DFT results

Within PBEsol on HSE06 geometries, a Hf atom occupying a Si lattice site (Hf_{Si}) in β-silicon nitride (charge -1, spin 1/2, about Cs symmetry, nucleus: Si with 4 N at 1.67 to 1.77 Å, 2.95 Å from the atom with the most spin) (remark: the isotropic part lacks core polarization) is found to have an isotropic ²⁹Si hyperfine coupling a of -22.4 MHz and an axial ²⁹Si hyperfine coupling b (A∥ = a + 2b) of -0.94 MHz. tetragonal BaMgSi in P4/nmm (r2SCAN structure) was studied in LAK (remark: its Fermi surface is small, so slight doping could change this greatly), where its mean Fermi velocity equals 4.38 ×10⁵ m/s. Within r²SCAN molecular dynamics, one impact of a neutral 15 eV Ar atom on fluorinated (-111) facet of m-HfO2 carrying 18.3 F per nm² (incident along the normal, on a line that passes 1.14 Å from F 1.0 Å above the top and 1.30 Å from Hf 0.5 Å below the top, slab at 0 K, depths below the host's highest atom, negative above it) (remark: one trajectory, not a mean) is found to have a depth of the projectile (at 1.3 fs) of -4.02 Å, a depth of the projectile (at 8.9 fs) of -3.37 Å, a depth of the projectile (at 16.7 fs) of -2.72 Å, a depth of the projectile (at 25.1 fs) of -2.09 Å, a depth of the projectile (at 35.6 fs) of -1.49 Å and a depth of the projectile (at 52.1 fs) of -0.94 Å. Within RPBE on rescaled rev-vdW-DF2 geometries, substitutional W at a site 2.1 Å below the Mo(110) surface (remark: the same calculation in rev-vdW-DF2 missed its lab check on pure metals) is found to have a substitution energy (W taken from solid W, Mo returned to solid Mo) of 0.01 eV and a segregation energy (from the like site 4.4 Å deep, negative if this site is favored) of 0.01 eV. Within HSE06 at r²SCAN's lattice, a N atom occupying a P lattice site (N_{P}) in cubic indium phosphide in F-43m (charge 0, Td symmetry) is found to have a mean distance from N to 4 In neighbours (for the defect's N, 64-site cell, one k-point) of 2.257 Å. the gas-phase dissociative ionization e⁻ + CrO2HEt → CrO2Et + H⁺ + 2 e⁻ was studied in B2GP-PLYP-D3(BJ)//ωB97X-D3(BJ) (remark: not checked against measurements; the double hybrid and the other functionals disagree; spin-contaminated), where its thermochemical threshold energy at 0 K equals 17.04 eV. Within transition-state theory on ωB97M-V//PBE0-D3(BJ), the gas-phase reaction Y(NEt2)3 + NH3 → Y(NH2)(NEt2)2 + HNEt2 (remark: not checked against measurements; the saddle lies below the separated products; the reactants first form a complex; the barrier from the reactants' complex may be much higher) is found to have a log10 of the rate per molecule in s⁻¹ under 100 Pa of the co-reactant (400 °C) of 6.6. Within rev-vdW-DF2, C2H6(ads) on CoAl(110) with Al/Co termination (remark: this method missed its lab check) is found to have an adsorption energy (negative if bound) of -0.22 eV and a formation energy (against CH4(g) and H2(g)) of 0.49 eV. A C interstitial defect (C_{i}) in wurtzite aluminum nitride in P63mc (charge -2, no free-carrier scattering, 1e20 defects/cm³, 300 K, relaxation-time approximation) was studied in PBEsol (partly with r²SCAN force constants) + T-matrix and Boltzmann transport (remark: the same calculation in r2SCAN missed its lab check on dopants that give free carriers; the defect's scattering is probably a little low; from a small supercell, whose images affect the defect strongly), where its phonon frequency (below which 50% of the heat is carried) equals 3.2 THz and its phonon mean free path (below which 50% of the heat is carried) equals 330 nm. A C atom (in C9H24HfN3; bonded to 2 H, N and C; C-N 1.49 Å, C-C 1.52 Å; one of 2 alike) of the adsorbed product of the step Hf(NEtMe)4 → Hf(NEtMe)3* + NEtMe* on clean α-Al2O3(0001) (coverage 0.73 per nm²) was studied in r²SCAN ΔSCF on r²SCAN+rVV10 geometries (remark: not checked against measurements; the product may have lower forms), where its core-level C 1s binding-energy shift (relative to C bonded to 2 H, N and C in gaseous Hf(NEtMe)4) equals -0.07 eV, its initial-state part of the C 1s shift (relative to C bonded to 2 H, N and C in gaseous Hf(NEtMe)4) equals 0.75 eV and its final-state (screening) part of the C 1s shift (relative to C bonded to 2 H, N and C in gaseous Hf(NEtMe)4) equals -0.82 eV. An unsupported (110) film with a thickness of 0.68 nm, made of cubic iridium in Fm-3m (5 atomic layers, with 9.5 O atoms/nm² adsorbed in an ordered layer on the top face, 300 K, current along [1-10]) was studied in PBEsol on rescaled r²SCAN geometries (remark: not checked against measurements), where its ballistic conductance per width (Fermi level shifted by -0.2 eV) equals 10.4 G₀/nm, its ballistic conductance per width (Fermi level shifted by -0.1 eV) equals 10.1 G₀/nm, its ballistic conductance per width (Fermi level shifted by +0.1 eV) equals 11.8 G₀/nm and its ballistic conductance per width (Fermi level shifted by +0.2 eV) equals 14.5 G₀/nm. gaseous WO2(OEt)2 (name: diethoxodioxotungsten) was studied in ωB97M-V//ωB97X-D3(BJ), where its W 5d share of the extra electron's orbital in the relaxed anion equals 63 %, its O 2p share of the extra electron's orbital in the relaxed anion equals 18 %, its W 6s share of the extra electron's orbital in the relaxed anion equals 10 %, its share of the extra electron's orbital in the relaxed anion that lies outside the free atoms' occupied shells equals 5 % and its root-mean-square radius of the extra electron's orbital in the relaxed anion equals 1.6 Å. The reaction In(CH3)3(g) + H* → In(CH3)2* + CH4(g) (exchange with a surface group; the molecule's C atom bonds to the surface group's H atom, and the rest of the molecule stays on the surface) at a surface Ga atom on H/GaN(0001) (H on three top atoms in four, 1.05 nm² cell) was studied in RPBE//r²SCAN+rVV10 (remark: not checked against measurements; other bonds change too; the product isn't quite the equation's), where its reverse barrier (from the adsorbed products) equals 1.15 eV. An O atom (bonded to 2 Ga and 1 Zn; 3.15 Å from the defect) at an O vacancy (charge 0; the missing O was bonded to 2 Ga and 1 Zn; nearest metals Ga at 1.5 Å, Ga at 1.6 Å, Zn at 1.9 Å, Zn at 3.1 Å and Ga at 3.7 Å) in low-density amorphous structure of InGaZnO4 at 5.24 grams per cubic centimetre was studied in LAK on r²SCAN geometries (remark: such values missed their lab check; a learned potential made the glass), where its quadrupole coupling C_Q of ¹⁷O equals 3.68 MHz. Within PBEsol (partly with r²SCAN force constants) + T-matrix and Boltzmann transport, a C atom occupying an As lattice site (C_{As}) in cubic boron arsenide in F-43m (charge -1, no free-carrier scattering, 1e20 defects/cm³) (remark: the same calculation in r2SCAN missed its lab check on dopants that give free carriers; from a small supercell, whose images affect the defect strongly) is found to have a mean phonon-defect scattering rate (1.5 THz) of 0.16 ns⁻¹, a mean phonon-defect scattering rate (2 THz) of 0.48 ns⁻¹, a mean phonon-defect scattering rate (3 THz) of 2.3 ns⁻¹, a mean phonon-defect scattering rate (4 THz) of 11 ns⁻¹, a mean phonon-defect scattering rate (6 THz) of 59 ns⁻¹ and a mean phonon-defect scattering rate (8 THz) of 59 ns⁻¹. the product complex of the gas-phase ligand exchange Cu(acac)2 + AlCl3 → Cu(acac)Cl + Al(acac)Cl2 (doublet; acac: acetylacetonate) was studied in ωB97X-D3(BJ), where its Cu-O distance (bond that the reaction breaks) equals 4.04 Å, its Cu-O Mayer bond order (bond that the reaction breaks) equals 0.00, its Al-Cl distance (bond that the reaction breaks) equals 5.00 Å, its Al-Cl Mayer bond order (bond that the reaction breaks) equals 0.00, its Cu-Cl distance (bond that the reaction forms) equals 2.16 Å and its Cu-Cl Mayer bond order (bond that the reaction forms) equals 0.99. gaseous Sn(OH)3 (name: trihydroxotin) was studied in ωB97M-V//ωB97X-D3(BJ) (remark: not checked against measurements), where its vertical ionization energy equals 9.10 eV, its adiabatic ionization energy equals 8.07 eV, its vertical electron affinity equals 2.20 eV, its adiabatic electron affinity equals 3.00 eV and its anion vertical detachment energy equals 3.58 eV. Within transition-state theory on rev-vdW-DF2//r²SCAN+rVV10, the reaction O-H* + Ru(chd)(CO)3 → O-Ru(CO)3(chd·H)* (Ru(chd)(CO)3 = tricarbonyl(1,3-cyclohexadiene)ruthenium) at a full inhibitor layer of (dimethylamino)trimethylsilane (bound by SiMe3(NMe2) + H* → SiC3H9* + C2H7N; 0.7 per nm²) on methylated amorphous SiO2 with 2.8 Si-CH3/nm² and 1.4 OH/nm² (model of SiOCH) (1.45 nm² cell, gas at 10 Pa) (remark: not checked against measurements; from a constrained structure, not a true saddle; one patch of a glass that a learned potential made; the slab may have a lower form; with estimated vibrations) is found to have a log10 of the rate constant of the reaction from the adsorbed state in s⁻¹ (250 °C) of -26.3. wurtzite GaN with Ti on 12.5% of the cation sites and compensating vacancies on 4.17% of the cation sites (stress-free, one quasi-random Ga40Ti6N48 cell) was studied in r²SCAN+rVV10, where its mean Bader charge of Ga equals 1.67 e, its mean Bader charge of Ti equals 2.03 e and its mean Bader charge of N equals -1.64 e. Within r²SCAN ΔSCF on r²SCAN+rVV10 geometries, a surface Ti atom (bonded to 5 N, and to F of the adsorbate; 0.1 Å above the adsorbate-free surface's top heavy atom) beside adsorbed atomic F on clean (100) surface of TiN (coverage 0.86 per nm²) (remark: its lab check passed, but had no case like this) is found to have a core-level Ti 2p3/2 binding-energy shift (relative to the substrate's own line) of 0.89 eV, an initial-state part of the Ti 2p3/2 shift (relative to the substrate's own line) of 0.87 eV and a final-state (screening) part of the Ti 2p3/2 shift (relative to the substrate's own line) of 0.02 eV. Within a collision-limit estimate on PBE0-D3(BJ), the gas-phase reaction MnBr3 → MnBr2 + Br (remark: not checked against measurements) is found to have a log10 of an upper bound on the high-pressure rate constant in s⁻¹ (200 °C) of 1.8, a log10 of an upper bound on the high-pressure rate constant in s⁻¹ (300 °C) of 4.2 and a log10 of an upper bound on the high-pressure rate constant in s⁻¹ (400 °C) of 5.8. Within r2SCAN meta-GGA, Mg substituting for Al at the Σ5 (310)[001] symmetric tilt grain boundary in NiAl with the CsCl structure (substituting for Al 1.3 Å from the boundary plane, one solute atom per 0.78 nm²) (remark: not checked against measurements) is found to have a segregation energy from a substitutional site in bulk NiAl (negative if bound) of -0.14 eV. Within B2GP-PLYP-D3(BJ)//ωB97X-D3(BJ), GeH(NH2)2⁻ formation through loss of neutral NH2 in DEA to gaseous GeH(NH2)3 (remark: not checked against measurements) is found to have a thermochemical threshold energy at 0 K of 2.34 eV. Within rev-vdW-DF2, a (110)-oriented surface of cubic IrAl in Pm-3m (remark: not checked against measurements) is found to have a surface energy of 2.0 J/m². Within ωB97M-V//ωB97X-D3(BJ), the electron-induced dipolar dissociation of gaseous TiO(OH)2 into TiO(OH)⁺ and OH⁻ (remark: not checked against measurements) is found to have a thermochemical threshold energy at 0 K of 10.68 eV. A Co atom occupying a Si lattice site (Co_{Si}) in β-silicon carbide (charge +1, no free-carrier scattering) was studied in HSE06 (partly with r²SCAN force constants) + T-matrix and Boltzmann transport (remark: the same calculation in r2SCAN missed its lab check on dopants that give free carriers; the defect's scattering is probably a little low; may not be converged in the phonon mesh; from a small supercell, whose images affect the defect strongly), where its lattice thermal conductivity at 300 K (1e17 defects/cm³) equals 540 W/(m K), its lattice thermal conductivity at 300 K (1e18 defects/cm³) equals 530 W/(m K), its lattice thermal conductivity at 300 K (1e19 defects/cm³) equals 462 W/(m K), its lattice thermal conductivity at 300 K (1e20 defects/cm³) equals 286 W/(m K) and its lattice thermal conductivity at 300 K (1e21 defects/cm³) equals 133 W/(m K). Within HSE06 ΔSCF on r²SCAN geometries, an O atom (neighbours Ga at 1.85 Å (which has 4 O), Zn at 1.91 Å (4 O), Zn at 1.93 Å (4 O)) in amorphous Ga-Zn-O with Ga:Zn = 1:5 (defect-free, quenched sample 2) (remark: not checked against measurements; a learned potential made the glass) is found to have a core-level O 1s binding-energy shift (relative to its element's mean in the defect-free film) of -0.12 eV. Within scalar-relativistic r²SCAN, a pair of neutral P and Co atoms in vacuum (lowest electronic state found, the interaction energy over the bare nuclei's repulsion) (remark: not checked against measurements) is found to have a screening function (0.5 Å apart) of 0.0682, a screening function (0.6 Å apart) of 0.0473 and a screening function (0.7 Å apart) of 0.0323. polar o-HfO2 co-doped with cation-site Y (3.12%) and anion-site F (1.56%) (stress-free, one quasi-random Hf31YO63F cell, uniform polarization reversal with the polar and spacer layers swapping roles) was studied in DFT-LDA (remark: the same calculation in r2SCAN+rVV10 missed its lab check; another path to the same state is lower; real films switch at far lower fields), where its intrinsic coercive field from the path's steepest slope (forward) equals 22.2 MV/cm and its intrinsic coercive field from the path's steepest slope (backward) equals 20.1 MV/cm. Within ωB97M-V//ωB97X-D3(BJ), the appearance of F⁺ from gaseous C5F12 under electron impact (co-products: CF3CFCF2CF2CF3 + 2 e⁻) (parent molecule: perfluoropentane) is found to have a thermochemical threshold energy at 0 K of 22.34 eV. An O atom (neighbours In at 2.05 Å (which has 4 O), In at 2.13 Å (6 O), In at 2.16 Å (5 O); 2.76 Å from the defect) at an O vacancy (charge +1; the missing O was bonded to 2 In and 1 Ga; nearest metals In at 1.9 Å, In at 2.1 Å, Ga at 2.3 Å, In at 3.3 Å and In at 3.7 Å) in amorphous In-Ga-Zn oxide (In:Ga:Zn = 3:1:2) was studied in HSE06 on r²SCAN geometries (remark: not checked against measurements; a learned potential made the glass; it may ionize in a larger cell; this form is never the stable one in HSE06), where its isotropic ¹⁷O hyperfine coupling equals -48.0 MHz, its principal ¹⁷O hyperfine value (smallest in size) equals -36.9 MHz, its principal ¹⁷O hyperfine value (middle in size) equals -37.4 MHz and its principal ¹⁷O hyperfine value (largest in size) equals -69.5 MHz. Within ωB97M-V//ωB97X-D3(BJ), the gas-phase dissociation BiH2⁻ → BiH + H⁻ (remark: not checked against measurements) is found to have a dissociation energy at 0 K of 2.69 eV.